Computed values

Os2TaSc (Fm-3m) was studied in Eliashberg theory (on r2SCAN's linear response, with PBEsol's spin-orbit correction), where its electronic heat capacity coefficient calculated with r2SCAN, after any correction for spin-orbit interaction equals 0.82 mJ/(mol K²), its superconducting transition temperature from anisotropic Eliashberg theory in r2SCAN, including any correction for spin-orbit coupling equals 0.0 K, its λep equals 0.05, its r2SCAN-based isotropic Migdal–Eliashberg critical temperature corrected for spin-orbit interaction where applicable equals 0.0 K, its λ⟨ω²⟩ (r2SCAN, with any SOC correction) equals 26 meV² and its ω_log equals 19.7 meV.

Hf2B3 (Cmcm) was studied in Eliashberg theory (on r2SCAN's linear response, with PBEsol's spin-orbit correction), where its electronic heat capacity coefficient calculated with r2SCAN, after any correction for spin-orbit interaction equals 3.11 mJ/(mol K²), its superconducting transition temperature from anisotropic Eliashberg theory in r2SCAN, including any correction for spin-orbit coupling equals 0.0 K, its λep equals 0.25, its superconducting Tc within the isotropic approximation to Eliashberg theory equals 0.0 K, its λ⟨ω²⟩ (r2SCAN, with any SOC correction) equals 573 meV² and its Allen-Dynes logarithmic average frequency ωln (r2SCAN, any SOC correction included) equals 32.2 meV.

Within r2SCAN with the coupling to phonons, Ga4RhLa (Pmma) (spin-orbit: if heavy) is found to have an electronic heat capacity coefficient calculated with r2SCAN, after any correction for spin-orbit interaction of 5.46 mJ/(mol K²).

Within r2SCAN with the coupling to phonons, Pd2Y3 (R-3) is found to have an electronic heat capacity coefficient calculated with r2SCAN, after any correction for spin-orbit interaction of 19.93 mJ/(mol K²).

Within Eliashberg theory (on r2SCAN's linear response, with PBEsol's spin-orbit correction), In2Zr9Hf (P4/mmm) is found to have an electronic heat capacity coefficient calculated with r2SCAN, after any correction for spin-orbit interaction of 37.06 mJ/(mol K²), a superconducting transition temperature from anisotropic Eliashberg theory in r2SCAN, including any correction for spin-orbit coupling of 1.7 K, a λep of 0.56, a superconducting Tc within the isotropic approximation to Eliashberg theory of 1.7 K, a relative spread of the superconducting gap over the Fermi surface (r2SCAN, with any SOC correction) of 41 % and a London magnetic penetration depth of the defect-free crystal of 89 nm.

Sc4Se3S (R-3m) (spin-orbit: if heavy) was studied in r2SCAN with the coupling to phonons, where its electronic heat capacity coefficient calculated with r2SCAN, after any correction for spin-orbit interaction equals 16.07 mJ/(mol K²).

Within r2SCAN with the coupling to phonons, NiSc4Ge8 (Pmm2) is found to have an electronic heat capacity coefficient calculated with r2SCAN, after any correction for spin-orbit interaction of 11.30 mJ/(mol K²).

L12 ScAl3 (Pm-3m) was studied in r2SCAN with the coupling to phonons, where its electronic heat capacity coefficient calculated with r2SCAN, after any correction for spin-orbit interaction equals 3.30 mJ/(mol K²).

OsTa8 (I4/mmm) was studied in Eliashberg theory (on r2SCAN's linear response, with PBEsol's spin-orbit correction), where its electronic heat capacity coefficient calculated with r2SCAN, after any correction for spin-orbit interaction equals 32.02 mJ/(mol K²), its superconducting transition temperature from anisotropic Eliashberg theory in r2SCAN, including any correction for spin-orbit coupling equals 2.8 K, its λep equals 0.62, its superconducting Tc within the isotropic approximation to Eliashberg theory equals 2.6 K, its relative spread of the superconducting gap over the Fermi surface (r2SCAN, with any SOC correction) equals 38 % and its London magnetic penetration depth of the defect-free crystal (r2SCAN plus any SOC correction) equals 45 nm.

Within Eliashberg theory (on r2SCAN's linear response, with PBEsol's spin-orbit correction), Nb2Ta2Ti (C2/m) is found to have an electronic heat capacity coefficient calculated with r2SCAN, after any correction for spin-orbit interaction of 51.74 mJ/(mol K²), a superconducting transition temperature from anisotropic Eliashberg theory in r2SCAN, including any correction for spin-orbit coupling of 19.2 K, a λep of 1.60, a superconducting Tc within the isotropic approximation to Eliashberg theory of 18.6 K, a relative spread of the superconducting gap over the Fermi surface (r2SCAN, with any SOC correction) of 19 % and a London magnetic penetration depth of the defect-free crystal (r2SCAN plus any SOC correction) of 59 nm.

Within r2SCAN with the coupling to phonons, Sc2LaO4 (Cmcm) is found to have an electronic heat capacity coefficient calculated with r2SCAN, after any correction for spin-orbit interaction of 3.70 mJ/(mol K²).

Within Eliashberg theory (on r2SCAN's linear response, with PBEsol's spin-orbit correction), Tl3HgRh (Pm-3m) is found to have an electronic heat capacity coefficient calculated with r2SCAN, after any correction for spin-orbit interaction of 6.92 mJ/(mol K²), a superconducting transition temperature from anisotropic Eliashberg theory in r2SCAN, including any correction for spin-orbit coupling of 0.4 K, a λep of 0.50, a superconducting Tc within the isotropic approximation to Eliashberg theory of 0.3 K, a London magnetic penetration depth of the defect-free crystal (r2SCAN plus any SOC correction) of 62 nm and an intrinsic coherence length ξ0 (r²SCAN, SOC-corrected where applicable) of 1832 nm.

Within r2SCAN with the coupling to phonons, La4Rh3Si (Pmm2) is found to have an electronic heat capacity coefficient calculated with r2SCAN, after any correction for spin-orbit interaction of 17.40 mJ/(mol K²).

Within Eliashberg theory (on r2SCAN's linear response, with PBEsol's spin-orbit correction), CuPt7 (Fm-3m) is found to have an electronic heat capacity coefficient calculated with r2SCAN, after any correction for spin-orbit interaction of 33.97 mJ/(mol K²), a superconducting transition temperature from anisotropic Eliashberg theory in r2SCAN, including any correction for spin-orbit coupling of 1.0 K, a λep of 0.479, a r2SCAN-based isotropic Migdal–Eliashberg critical temperature corrected for spin-orbit interaction where applicable of 0.7 K, a London magnetic penetration depth of the defect-free crystal (r2SCAN plus any SOC correction) of 39 nm and an intrinsic coherence length ξ0 (r²SCAN, SOC-corrected where applicable) of 555 nm.

Within r2SCAN with the coupling to phonons, Ti4ZnGa5 (P4/m) (spin-orbit: if heavy) is found to have an electronic heat capacity coefficient calculated with r2SCAN, after any correction for spin-orbit interaction of 13.87 mJ/(mol K²).

Within r2SCAN with the coupling to phonons, Ti3CdC2 (P63/mmc) is found to have an electronic heat capacity coefficient calculated with r2SCAN, after any correction for spin-orbit interaction of 5.88 mJ/(mol K²).

Zn2AuAg (Fm-3m) was studied in Eliashberg theory (on r2SCAN's linear response, with PBEsol's spin-orbit correction), where its electronic heat capacity coefficient calculated with r2SCAN, after any correction for spin-orbit interaction equals 3.23 mJ/(mol K²), its superconducting transition temperature from anisotropic Eliashberg theory in r2SCAN, including any correction for spin-orbit coupling equals 0.5 K, its EPC constant λ (r2SCAN, SOC-corrected where applicable) equals 0.47, its r2SCAN-based isotropic Migdal–Eliashberg critical temperature corrected for spin-orbit interaction where applicable equals 0.4 K, its London magnetic penetration depth of the defect-free crystal (r2SCAN plus any SOC correction) equals 26 nm and its intrinsic coherence length ξ0 (r²SCAN, SOC-corrected where applicable) equals 3206 nm.

Within Eliashberg theory (on r2SCAN's linear response, with PBEsol's spin-orbit correction), Lu3Sb2Se (Immm) is found to have an electronic heat capacity coefficient calculated with r2SCAN, after any correction for spin-orbit interaction of 4.75 mJ/(mol K²), a superconducting transition temperature from anisotropic Eliashberg theory in r2SCAN, including any correction for spin-orbit coupling of 0.0 K, a λep of 0.26, a r2SCAN-based isotropic Migdal–Eliashberg critical temperature corrected for spin-orbit interaction where applicable of 0.0 K, a λ⟨ω²⟩ (r2SCAN, with any SOC correction) of 45 meV² and an ω_log of 11.4 meV.

Within Eliashberg theory (on r2SCAN's linear response, with PBEsol's spin-orbit correction), Sc5As4Te (Immm) is found to have an electronic heat capacity coefficient calculated with r2SCAN, after any correction for spin-orbit interaction of 5.71 mJ/(mol K²), a superconducting transition temperature from anisotropic Eliashberg theory in r2SCAN, including any correction for spin-orbit coupling of 0.0 K, a λep of 0.14, a r2SCAN-based isotropic Migdal–Eliashberg critical temperature corrected for spin-orbit interaction where applicable of 0.0 K, a λ⟨ω²⟩ (r2SCAN, with any SOC correction) of 85 meV² and an Allen-Dynes logarithmic average frequency ωln (r2SCAN, any SOC correction included) of 22.3 meV.

SnYGe (Cmcm) was studied in Eliashberg theory (on r2SCAN's linear response, with PBEsol's spin-orbit correction), where its electronic heat capacity coefficient calculated with r2SCAN, after any correction for spin-orbit interaction equals 4.31 mJ/(mol K²), its superconducting transition temperature from anisotropic Eliashberg theory in r2SCAN, including any correction for spin-orbit coupling equals 0.8 K, its λep equals 0.47, its superconducting Tc within the isotropic approximation to Eliashberg theory equals 0.7 K, its London magnetic penetration depth of the defect-free crystal (r2SCAN plus any SOC correction) equals 46 nm and its intrinsic coherence length ξ0 (r²SCAN, SOC-corrected where applicable) equals 1007 nm.

CuNi6Zr2 (C2/m) was studied in r2SCAN with the coupling to phonons, where its electronic heat capacity coefficient calculated with r2SCAN, after any correction for spin-orbit interaction equals 18.12 mJ/(mol K²).

Ag3Al5 (Cm) was studied in r2SCAN with the coupling to phonons, where its electronic heat capacity coefficient calculated with r2SCAN, after any correction for spin-orbit interaction equals 5.19 mJ/(mol K²).

Within Eliashberg theory (on r2SCAN's linear response, with PBEsol's spin-orbit correction), MoW6 (R-3) is found to have an electronic heat capacity coefficient calculated with r2SCAN, after any correction for spin-orbit interaction of 7.43 mJ/(mol K²), a superconducting transition temperature from anisotropic Eliashberg theory in r2SCAN, including any correction for spin-orbit coupling of 0.0 K, a λep of 0.24, a superconducting Tc within the isotropic approximation to Eliashberg theory of 0.0 K, a λ⟨ω²⟩ (r2SCAN, with any SOC correction) of 111 meV² and an Allen-Dynes logarithmic average frequency ωln (r2SCAN, any SOC correction included) of 20.0 meV.

Within r2SCAN with the coupling to phonons, CuNbSi (P4/nmm) is found to have an electronic heat capacity coefficient calculated with r2SCAN, after any correction for spin-orbit interaction of 1.12 mJ/(mol K²).